Calculated properties

We ran LAK on r²SCAN geometries on an O atom (bonded to 3 In and 1 Ga; 2.87 Å from the defect) at an O vacancy holding one H (charge +1; as H on metal; the missing O was bonded to 2 In, 1 Ga and 1 Zn; nearest metals Ga at 1.9 Å, In at 2.3 Å, Zn at 2.5 Å, In at 2.7 Å and In at 3.9 Å) in amorphous In-Ga-Zn oxide (In:Ga:Zn = 4:1:1) (remark: such values missed their lab check; a learned potential made the glass) and found that its quadrupole coupling C_Q of ¹⁷O is -5.37 MHz.
When the recoil ejection of S from the surface of (111)-oriented copper with 13.7 × 10¹⁴ sulfur atoms/cm² added to its bare surface (one trajectory with 7.492 eV imparted along the outward normal to the topmost atom, S, held to the surface by 4 S-Cu bonds, 0.66 nm² surface cell at 0 K) is calculated with r²SCAN molecular dynamics, the kinetic energy of the S along the normal (at 8.14 fs) is 6.59 eV, the kinetic energy of the S along the normal (at 17.31 fs) is 4.58 eV, the kinetic energy of the S along the normal (at 26.71 fs) is 2.81 eV, the kinetic energy of the S along the normal (at 42.14 fs) is 1.39 eV, the kinetic energy of the S along the normal (at 63.4 fs) is 0.74 eV and the kinetic energy of the S along the normal (at 88.88 fs) is 0.42 eV.
When a W atom occupying a Hf lattice site paired with a Hf-site vacancy in m-hafnium oxide (total magnetization (μB): 2 for q = +2, 1 for q = +1) is calculated with DD-r²SCAN (remark: the same atoms are lower as another defect; the pair isn't bound at some charges; from an extrapolated curve; such barriers missed their lab check, and real ones can be far lower), the classical capture barrier from the configuration-coordinate curves (electron capture at charge +2) is 1.87 eV.
When the reaction Si-O + H2S → Si-SH + H-O of one molecule with one Si-O bond in non-crystalline Si2N2O (for one representative 1.64 Å Si–O bond, attacked Si coordinated by 1 O and 3 N, leaving O by 2 Si, Si–O–Si angle 133°) is calculated with PBE0-D3(BJ) on r²SCAN+rVV10 geometries (remark: the same calculation in r2SCAN+rVV10 missed its lab check on reaction energies; a learned potential made the glass; the attacked bond doesn't fully break), the reaction energy (from the free gas and the empty glass, negative if favourable) is 2.03 eV.
We ran DLPNO-CCSD(T)/CBS//B3LYP-D4 plus ωB97M-V/SMD solvation on the process SiH2(NH2)2 + H2O → SiH(OH)(NH2)2 + H2 in the aqueous phase (solutes in molecular (undissociated) form, 1 M in pure water, implicit solvation only) (remark: checked against only a few measurements) and found that its Gibbs energy of reaction at 25 °C is -87.8 kJ/mol.
We ran HSE06 ΔSCF on an O atom (bonded to 1 Si at 1.58 Å and 1 Hf at 2.00 Å with an angle of 125°; 3.7 Å from the defect's centre; 0.7 Å into the amorphous SiO2 from the interface) at an O vacancy with added 2 F (charge 0; 0.7 Å into the orthorhombic Hf0.5Zr0.5O2 from the interface) in a stack of orthorhombic Hf0.5Zr0.5O2(100) on amorphous SiO2 (remark: atoms' shifts narrowly missed their lab check; one small model of the interface; the alloy is an ordered stand-in) and found that its core-level O 1s binding-energy shift (relative to the same atom without the defect) is -0.91 eV.
We ran rev-vdW-DF2 on Si/Ti-terminated TiSi(210) with one Si atom 5.0 Å below the surface replaced by Sb (setting with a > c > b) (remark: this method missed its lab check on pure metals) and found that its substitution energy (Sb taken from gaseous SbH3 minus 3/2 H2, Si returned to solid Si) is 0.37 eV.
When the band of the C-C stretch of CH bonded to two C and Ru (mixed with the bend of CH bonded to two C and Ru; the higher in wavenumber of 2 such; 2 modes per cell) at the reacting site after the step RuCp2 → Ru(C5H5)* + C5H5* on bare Ta(110) (1.2 nm² cell) is calculated with PBEsol (remark: not checked against measurements; the product may have lower forms), the infrared intensity (per cell, field normal to the surface) is 0.8 km/mol.
We ran r²SCAN on HSE06 geometries on a substitutional Ag impurity in diamond (carbon) (charge -1, spin 1, about C3v symmetry, nucleus: C with 4 C at 1.50 to 1.57 Å, 2.56 Å from the atom with the most spin, mean of 6 alike) and found that its net spin on the atom (in its Voronoi cell) is 0.003 electrons.
When gaseous SiCl(NH3) (name: amminechlorosilicon) is calculated with binary-encounter-Bethe (BEB) theory on G0W0 levels//ωB97X-D3(BJ) (remark: not checked against measurements), the total electron-impact ionization cross section at 8 eV is 0.488 Å², the total electron-impact ionization cross section at 10 eV is 1.15 Å², the total electron-impact ionization cross section at 12 eV is 2.14 Å², the total electron-impact ionization cross section at 15 eV is 3.94 Å², the total electron-impact ionization cross section at 20 eV is 6.41 Å² and the total electron-impact ionization cross section at 30 eV is 9.51 Å².
When the reaction B-C + CH3OH → B-OCH3 + H-C of one molecule with one B-C bond in a-SiBCN containing 8 at.% H (Si28B24N54C8H10 cell) (at one 1.53 Å bond picked for a low transition state, with the attacked B bonded to 2 N and 1 C, and the leaving C to 2 B and 2 Si at angles of 86°, 113° and 129° to the bond, in the product) is calculated with r²SCAN+rVV10 (remark: the glass is a bond-switching model), the distance from the attacked B to the leaving C is 2.80 Å, the distance from the attacked B to the molecule's O is 1.37 Å, the distance from the molecule's O to the transferred H is 2.91 Å and the distance from the leaving C to the transferred H is 1.09 Å.
When the loss of one H atom from adsorbed CH2CN to the Hf/N-terminated HfN(100) surface, leaving CHCN* and H* is calculated with rev-vdW-DF2 (remark: not checked against measurements), the reaction energy (each species adsorbed separately) is 0.14 eV.
We ran r²SCAN-D4/SMD//B3LYP-D4 on the aqueous reaction Cl2 + Si2H6 → SiH3Cl + SiH3Cl (undissociated molecules at 1 mol/L in pure water, no explicit solvent) (remark: checked against only a few measurements) and found that its Gibbs energy of reaction at 25 °C is -354.2 kJ/mol.
When interstitial I (I_i) diffusion in titanium carbide [#225] (I replacing C at rest, the C atom kicked out, gas reference I2 at 1 bar, dilute, no compounds formed) is calculated with r²SCAN + harmonic transition-state theory (remark: not checked against measurements; the small cell strains the interstitial, raising its energy; the small cell strains the saddle, raising its energy; a lower path may have been missed), the log10 of the permeability in atoms/(m s) (100 °C) is -191.6, the log10 of the permeability in atoms/(m s) (400 °C) is -98.1 and the log10 of the permeability in atoms/(m s) (800 °C) is -54.6.
We ran r²SCAN+rVV10 on an isolated slab with 6 metal-atom layers built from bulk P42/nmc Hf0.5Zr0.5O2 in the (101) orientation (indexed on a 3.6 × 3.6 × 5.2 Å cell, Hf and Zr in alternate planes, 1×2 cell, bare, doped with 1 Si for Hf per 90 Å² cell, dopants in the middle layers) (remark: not checked against measurements; the k-mesh can miss a band edge) and found that its ionisation energy (face with the higher vacuum level before doping) is 7.23 eV, its ionisation energy (face with the lower vacuum level before doping) is 7.22 eV, its electron affinity (face with the higher vacuum level before doping) is 2.77 eV, its electron affinity (face with the lower vacuum level before doping) is 2.76 eV and its calculated band gap (counting any surface states) is 4.46 eV.
We ran RPBE//rev-vdW-DF2 on atomic N adsorbed on Si-terminated NbSi2(10-12) precovered with 5.9 N per nm² (simulation cell of 1.53 nm² in the surface plane) (remark: the same calculation in rev-vdW-DF2 missed its lab check on clean surfaces; the surface itself rearranges; the layer rearranges into a lower form than its reference) and found that its formation energy (against NH3(g) and H2(g)) is 0.65 eV and its change in adsorption energy from the clean surface (positive if weaker) is 0.58 eV.
We ran transition-state theory on r²SCAN+rVV10 on the reaction Si-O + H2S → Si-SH + H-O of one molecule with one Si-O bond in phosphosilicate glass (PSG) with P:Si = 1:8 (Si32P4O74 model) (single 1.63 Å bond picked for low TS energy, attacked Si 4-fold coordinated by O, leaving O 2-fold coordinated by Si, bond angle at that O 127°) (remark: not checked against measurements; the glass is a bond-switching model; no tunnelling or back reaction) and found that its log10 of the prefactor in s⁻¹ (including the zero-point term, 25 °C) is 13.1, its log10 of the rate constant in s⁻¹ (once the molecule is beside the bond, 400 °C) is 2.2, its log10 of the rate per bond in s⁻¹ (in equilibrium with the gas at 1 bar, 400 °C) is -2.7, its log10 of the prefactor in s⁻¹ (including the zero-point term, 400 °C) is 12.4, its log10 of the rate constant in s⁻¹ (once the molecule is beside the bond, 900 °C) is 6.3 and its log10 of the rate per bond in s⁻¹ (in equilibrium with the gas at 1 bar, 900 °C) is 0.8.
We ran rev-vdW-DF2//r²SCAN+rVV10 on the (100) surface of Si0.5Ge0.5, reconstructed p(2×2) with buckled dimers and initially bare, after adsorbing 19.6 O per square nanometre (lateral cell area of 1.23 nm²) (remark: a rebuilt layer, which a real surface needn't reach; one random arrangement of the alloy; r2SCAN+rVV10 missed its lab check on level shifts) and found that its shift of the vacuum level from the unmodified surface (against the potential deep in the slab) is -0.04 eV.
We ran r2SCAN on a Re atom occupying a W lattice site paired with H at an interstitial site in 2H-tungsten diselenide (2H polytype, at the measured lattice, charge +1, C2v symmetry, local vibrational mode: the highest of 3) and found that its isotope shift of the harmonic wavenumber (D in place of the defect's H) is -416.4 cm-1 and its harmonic H/D wavenumber ratio (D in place of the defect's H) is 1.411.
When a N-on-B antisite in c-boron nitride (total magnetization (μB): 0 for q = 0, 1 for q = -1) is calculated with HISS (remark: a lower electronic state was found; such barriers missed their lab check, and real ones can be far lower), the classical capture barrier from the configuration-coordinate curves (electron capture at charge 0) is 0.30 eV.
We ran HSE06 on r²SCAN geometries on an O atom (bonded to 1 Ga and 2 Zn; 3.02 Å from the defect) at an O vacancy (charge +2; the missing O was bonded to 1 Ga and 3 Zn; nearest metals Zn at 1.8 Å, Zn at 2.1 Å, Zn at 2.3 Å, Ga at 2.5 Å and Zn at 3.2 Å) in amorphous gallium-zinc oxide (1:5 Ga:Zn) (remark: such values missed their lab check; a learned potential made the glass) and found that its quadrupole coupling C_Q of ¹⁷O is 4.80 MHz.
When isolated Ta_ad on W(110) (biaxial tension, ε = 1.5%) is calculated with r²SCAN+rVV10, the distance to the nearest W atom (at the easiest hop's saddle) is 2.46 Å, the height above the clean surface's outermost atom (at the easiest hop's saddle) is 1.95 Å, the Bader charge (at the easiest hop's saddle) is 0.32 e and the magnitude of its Hirshfeld spin moment (at the easiest hop's saddle) is 0.00 μB.
We ran r2SCAN on Si on C's site next to interstitial H in 4H-SiC [P63mc] (on the quasi-cubic site of C, net spin 1 μB at charge 0 and 0 μB at charge -1, in a metastable form at charge 0) (remark: one charge is never the lowest (negative U); this method missed its lab check) and found that its transition level above valence band (0/-1) is 1.15 eV and its transition level below conduction band (0/-1) is 1.46 eV.
When a shorted capacitor of polar (Pca21) ZrO2 (001) between Ti-ended TiN(111) electrodes (8 cation planes thick, rock-salt TiN strained to fit the film, abrupt single-domain model, polarization counted from cubic fluorite, with 1/2 O removed and 1/2 N added for each outermost cation at its top interface, polarized away from the top interface) is calculated with r²SCAN+rVV10 (remark: the same calculation in HSE06 missed its lab check; a band edge is near the Fermi level in r2SCAN+rVV10, so carriers may spill into the film; electrons in the film probably pin an interface's barrier), the electron barrier (interface that the polarization points away from) is 0.96 eV, the electron barrier (interface that the polarization points toward) is 0.24 eV, the hole barrier (interface that the polarization points away from) is 3.47 eV and the hole barrier (interface that the polarization points toward) is 4.19 eV.